Computed values

With HISS, we obtain for tetragonal titanium monotelluride (TiTe) (P4/nmm, #129) a calculated band gap E_g of 0.00 eV.
Calculations on monoclinic magnesium mercury oxide (Mg2HgO3) (C2/m, #12) with HSE06+D3(BJ) yield a calculated band gap E_g of 1.17 eV.
Calculations on the (110) face of monoclinic As2Cs2In2O (C2/m, #12) (t_film = 12.1 Å) with HSE12 yield a calculated band gap E_g of 1.80 eV.
With r2SCAN, we obtain for rhombohedral intermetallic Ba2PtPdGa6 (R-3m, #166) a calculated band gap E_g of 0.00 eV.
Calculations on the (001) face of triclinic strontium chromium nitride (Sr2CrN3) (P-1, #2) (t_film = 18.1 Å) with HISS yield a calculated band gap E_g of 2.65 eV.
With DD-r²SCANH, we obtain for trigonal lithium barium bismuth iodide (LiBaBiI6) (P312, #149) a calculated band gap E_g of 3.96 eV.
With HSE06, we obtain for the (010) face of monoclinic AsIn2P (Cm, #8) (t_film = 4.2 Å) a calculated band gap E_g of 2.32 eV.
With HSE12s, we obtain for the (110) face of tetragonal intermetallic SrAg2Al2 (P4/nmm, #129) (t_film = 6.6 Å) a calculated band gap E_g of 0.00 eV.
Calculations on trigonal lanthanum scandium platinum germanide (LaScPt2Ge2) (P-3m1, #164) with BEEF-vdW yield a calculated band gap E_g of 0.00 eV.
With HSE06, we obtain for CoPt2Ni3 (P3m1) a calculated band gap E_g of 0.00 eV.
Calculations on the (11-20) face of rhombohedral AsCa2I (R-3m, #166) (t_film = 4.3 Å) with GW (G₀W₀@r²SCAN) yield a calculated band gap E_g of 3.12 eV.
With HSE06, we obtain for the (010) surface of CaAg2GeF8 (Cmmm) (3.8 Å film) a calculated band gap E_g of 4.31 eV.
Calculations on a (100) thin film of intermetallic TaCoNi2 (thickness ≈ 7 Å) with HSE06 yield a calculated band gap E_g of 0.00 eV.
With MS0, we obtain for the (11-20) face of trigonal CaGeO6Se (P312, #149) (t_film = 9.8 Å) a calculated band gap E_g of 2.87 eV.
With HSE06, we obtain for Cs2HfBr4ClI (I4mm) a calculated band gap E_g of 3.94 eV.
Calculations on the (110) face of tetragonal intermetallic Ag9Cu (P4/m, #83) (t_film = 9.0 Å) with HSE06 yield a calculated band gap E_g of 0.00 eV.
Calculations on the (11-20) face of hexagonal rubidium zinc phosphide (RbZnP) (P-6m2, #187) (t_film = 10.1 Å) with SG4 yield a calculated band gap E_g of 1.17 eV.
With HSE06, we obtain for a (110) film of GdHg (about 13 Å thick, with Lu for the outermost Gd) a calculated band gap E_g of 0.00 eV.
With HSE06, we obtain for orthorhombic intermetallic Y2Ni3 (Cmce, #64) a calculated band gap E_g of 0.00 eV.
Calculations on the (001) surface of CaYAgS3 (P21/m) (8.8 Å film) with r2SCAN yield a calculated band gap E_g of 1.68 eV.
Calculations on tetragonal intermetallic VCrPt6 (P4/mmm, #123) with HSE06 yield a calculated band gap E_g of 0.00 eV.
With r²SCAN+SOC, we obtain for orthorhombic hafnium rhodium arsenide (HfRhAs) (Pnma, #62) a calculated band gap E_g of 0.00 eV.
Calculations on orthorhombic AsRhTe (Pca2_1, #29) with GW (G₀W₀@r²SCAN) yield a calculated band gap E_g of 1.06 eV.
Calculations on the (11-20) face of trigonal CHfNTa (P3m1, #156) (t_film = 4.6 Å) with r²SCAN+D3(BJ) yield a calculated band gap E_g of 0.00 eV.